Simulation summary

| Compound | System | Functional | Remark | Result |
|---|---|---|---|---|
| bond-breaking step MoCl₅* → MoCl₄* + Cl* on chlorine-precovered molybdenum (321), 7.2 Cl nm⁻² | slab area 1.11 × 10⁻¹⁴ cm² per cell | harmonic transition-state theory on optB88-vdW//rev-vdW-DF2 | the same calculation in rev-vdW-DF2 missed its lab check on clean surfaces' barriers; the layer rearranges into a higher form than its reference, and a lower one may exist; the barrier may be too high, as the path starts above the reactants' lowest state; no saddle was found on the path | log10 k_fwd (s⁻¹) at 200 °C 9.2; log10 k_fwd (s⁻¹) at 300 °C 9.9; log10 k_fwd (s⁻¹) at 400 °C 10.4 |
| H-transfer step from adsorbed CHCHCHCC to the Ir(100) surface, CHCHCHCC* → CCHCHCC* + H* | - | harmonic transition-state theory on RPBE//rev-vdW-DF2 | - | log10 k_fwd (s⁻¹) at 200 °C 4.5; log10 k_fwd (s⁻¹) at 300 °C 6.2; log10 k_fwd (s⁻¹) at 400 °C 7.4; common logarithm of the rate constant of the back reaction in s⁻¹ per site, at 300 °C and unit coverages 7.2 |
| reaction Ru(EtCp)2* → Ru(cyclo[C(CH2CH3)CCHCHCH])(EtCp)* + H* on Ru(10-15) precovered with 1.2 (EtCp) per nm² | slab area 1.69 × 10⁻¹⁴ cm² per cell | harmonic transition-state theory on rev-vdW-DF2 | this method missed its lab check on clean surfaces' barriers; an adsorbate's ring lies on the surface, and has nearly left its metal; an adsorbed state may be short-lived; may be too fast, as any rise to the separated fragments isn't counted | log10 k_fwd (s⁻¹) at 200 °C 9.2; log10 k_fwd (s⁻¹) at 300 °C 9.8; log10 k_fwd (s⁻¹) at 400 °C 10.2 |
| reaction Rh(MeCp)(chd)* → Rh(cyclo[CH2CHCHCHCHCH])(MeCp)* + H* on Rh(211) precovered with 7.9 O per nm² | 1.78 nm² cell, chd: 1,3-cyclohexadiene | harmonic transition-state theory on RPBE//rev-vdW-DF2 | the layer rearranges into a higher form than its reference, and a lower one may exist; an adsorbate's ring lies on the surface, and has nearly left its metal; the surface itself rearranges; may be too fast, as any rise to the separated fragments isn't counted; the reactant is unbound in this method, so this means little | log10 k_fwd (s⁻¹) at 200 °C -7.2; log10 k_fwd (s⁻¹) at 300 °C -4.0; log10 k_fwd (s⁻¹) at 400 °C -1.7 |
| dissociation of adsorbed CF into C* and F* on Pt(111) | - | harmonic transition-state theory on rev-vdW-DF2 | this method missed its lab check on barriers | log10 k_fwd (s⁻¹) at 200 °C -5.8; log10 k_fwd (s⁻¹) at 300 °C -2.5; log10 k_fwd (s⁻¹) at 400 °C -0.1; common logarithm of the rate constant of the back reaction in s⁻¹ per site, at 300 °C and unit coverages 6.6 |
| the reaction CH3NC(CH2)N* → CH3NC(CH)N* + H* on Al/Cu-terminated θ-CuAl2(101) | - | harmonic transition-state theory on optB88-vdW//rev-vdW-DF2 | the same calculation in rev-vdW-DF2 missed its lab check on barriers | log10 k_fwd (s⁻¹) at 200 °C 3.0; log10 k_fwd (s⁻¹) at 300 °C 4.8; log10 k_fwd (s⁻¹) at 400 °C 6.1; common logarithm of the rate constant of the back reaction in s⁻¹ per site, at 300 °C and unit coverages 2.9 |
| dissociation of adsorbed Al(CH₃) into Al* and CH₃* on Al/Ru-terminated RuAl(110) | - | harmonic transition-state theory on rev-vdW-DF2 | this method missed its lab check on barriers | log10 k_fwd (s⁻¹) at 200 °C 2.7; log10 k_fwd (s⁻¹) at 300 °C 4.2; log10 k_fwd (s⁻¹) at 400 °C 5.3; common logarithm of the rate constant of the back reaction in s⁻¹ per site, at 300 °C and unit coverages 8.1 |
| CHN(CH)CHCHN* → CHN(C)CHCHN* + H* on Co/Si-terminated CoSi₂(110) | - | harmonic transition-state theory on optB88-vdW//rev-vdW-DF2 | the same calculation in rev-vdW-DF2 missed its lab check on barriers | log10 k_fwd (s⁻¹) at 200 °C 3.9; log10 k_fwd (s⁻¹) at 300 °C 5.5; log10 k_fwd (s⁻¹) at 400 °C 6.7 |
| Hf(NH₃)F₃* → Hf(NH₃)F₂* + F* on Hf/N-terminated HfN(100) | - | harmonic transition-state theory on RPBE//rev-vdW-DF2 | - | log10 k_fwd (s⁻¹) at 200 °C 4.0; log10 k_fwd (s⁻¹) at 300 °C 5.4; log10 k_fwd (s⁻¹) at 400 °C 6.4; common logarithm of the rate constant of the back reaction in s⁻¹ per site, at 300 °C and unit coverages 3.4 |
| reaction Ni(tmeda)(CH3)Cl* → Ni(tmeda)Cl* + CH3* on Ni(111) | tmeda: tetramethylethylenediamine | harmonic transition-state theory on rev-vdW-DF2 | this method missed its lab check on barriers; the barrier may be far too high, as the path may not begin at the reactant's lowest pose; the saddle is mainly another motion than the bond's breaking; further bonds break past the saddle | log10 k_fwd (s⁻¹) at 200 °C 5.2; log10 k_fwd (s⁻¹) at 300 °C 6.5; log10 k_fwd (s⁻¹) at 400 °C 7.4; common logarithm of the rate constant of the back reaction in s⁻¹ per site, at 300 °C and unit coverages -2.0 |